First-principles data

When gaseous PMe2(NHMe) is calculated with PBE0-D3(BJ), the μ is 1.55 D, the ε_HOMO is -6.36 eV, the calculated H-L gap is 6.15 eV, the ZPE is 341.7 kJ mol⁻¹, the S°(298 K) is 359 J/(mol K) and the harmonic wavenumber of the most intense infrared absorption is 3004 cm⁻¹. When a single indium adatom on a bare TiN(100) surface is calculated with RPBE (remark: the same calculation in r2SCAN+rVV10 missed its lab check on metal adatoms; the program warned about an electronic state), the adatom binding energy relative to the free atom (negative = bound) is -1.141 eV. When a 3-atom Pt cluster on Ag(111) (unreacted with the surface) is calculated with r2SCAN+rVV10 (remark: this method missed its lab check), the energy of the heaped or upright form less the flat-lying form is 1.38 eV. We ran scalar-relativistic MP2 on a pair of neutral Na and Rh atoms in vacuum (lowest-energy state found, with respect to the isolated atoms) (remark: not checked against measurements) and found that its E_int at R = 0.25 Å is 5641.1 eV, its E_int at R = 0.3 Å is 3678.2 eV, its E_int at R = 0.35 Å is 2533.5 eV, its E_int at R = 0.4 Å is 1820.1 eV, its E_int at R = 0.45 Å is 1327.0 eV and its E_int at R = 0.5 Å is 967.4 eV. When TS1 for H2SO4-assisted Si–N hydrolysis of Si(OH)3-N(SiH3)2 (Si3N4 cluster model) in water (3 further explicit waters, etchant at 1 mol/L, its parts already together, associative path; at this point: Si-O forms) is calculated with ωB97M-V/SMD//B3LYP-D4, the Si(central)–N(leaving) Wiberg index is 0.51, the intrinsic atomic orbital partial charge on the central silicon atom is 1.86 e, the net atomic charge of the leaving N from IAO population analysis is -1.11 e and the bond order (Wiberg) of the nascent Si–O bond is 0.18. When fcc K is calculated with GGA-PBEsol, the lattice parameter a is 6.577 Å. When the reaction Al(CH3)3Cl* → Al(CH3)2Cl* + CH3* on Al/Ir-terminated IrAl(110) is calculated with rev-vdW-DF2 (remark: this method missed its lab check), the activation barrier relative to the adsorbed reactant is 0.06 eV. When the gas-phase dissociative electron attachment e⁻ + InMe2(CH2tBu) → InMe2⁻ + CH2tBu is calculated with B2GP-PLYP-D3(BJ)//ωB97X-D3(BJ) (remark: not checked against measurements), the thermochemical onset at 0 K is 1.35 eV. When tetragonal (P42/nmc) Hf0.5Zr0.5O2 with Y on 6.25% of the cation sites and Ta on 6.25% of the cation sites (clamped to the polar phase's (001) plane at 0% biaxial strain, in its own lowest orientation, one quasi-random Hf14Zr14Y2Ta2O64 cell) is calculated with r²SCAN (remark: the same calculation in r2SCAN+rVV10 missed its lab check; the tetragonal cell is distorted, and is tetragonal only on average; linear only in small fields), the mean static dielectric constant at fixed strain is 51.5, the static permittivity normal to the film at fixed strain, with its fourfold axis in the film's plane is 70.6, the smallest principal static relative permittivity, strain-clamped is 19.4, the intermediate principal low-frequency dielectric constant at constant strain, ionic plus electronic is 63.3 and the ε_max^S (static, largest principal value) is 71.8. We ran HSE06 (partly with r2SCAN force constants) + T-matrix and Boltzmann transport on oxygen at the carbon position in 3C-SiC (charge state +1, 1 unpaired electron, free-carrier scattering neglected) (remark: the same calculation in r2SCAN missed its lab check on dopants that give free carriers; the defect's scattering is probably a little low; leaves out scattering by the defect's spin or reorientation) and found that its lattice contribution to the thermal conductivity at 300 K with 1 × 10¹⁷ defects per cm³ is 539 W/m·K, its κ_lat(300 K) at a defect concentration of 1×10¹⁸ cm⁻³ is 521 W/m·K, its κ_lat(300 K) at a defect concentration of 1×10¹⁹ cm⁻³ is 447 W/m·K, its κ_latt(300 K) at a defect concentration of 1×10²⁰ cm⁻³ is 280 W/m·K and its lattice thermal conductivity (LTC) with 1 × 10^21 defects/cm^3 at T = 300 K is 114 W/m·K. We ran PBE0-D3(BJ)/SMD//B3LYP-D4 on the cleavage of the Ga–Sb bond by aqueous OH⁻ in the GaCl2(H2O)-SbH2 cluster model of GaSb (microsolvated by 3 additional H2O, c(etchant) = 1 mol/L, bond hydrolysis) (remark: this method missed its lab check; the metal has fewer neighbors than in many solids, so may react far more easily than its film; the metal may hold too few waters; ωB97M-V's barriers on metals are below measured ones) and found that its ΔG‡(25 °C, largest rise from reactants or any earlier minimum) is 169.6 kJ mol⁻¹ and its log10 of the Eyring rate constant per bond (s⁻¹) at 25 °C and 1 M etchant is -16.9. When the reaction Ni(tmeda)(C2H4)Cl* → Ni(tmeda)Cl* + C2H4* on Al/Ni-terminated NiAl(110) (tmeda: tetramethylethylenediamine) is calculated with rev-vdW-DF2 (remark: this method puts whole depositions too far uphill; a bond is so stretched that an adsorbate may be little more than its pieces), the ΔE_rxn (species adsorbed separately) is -0.38 eV.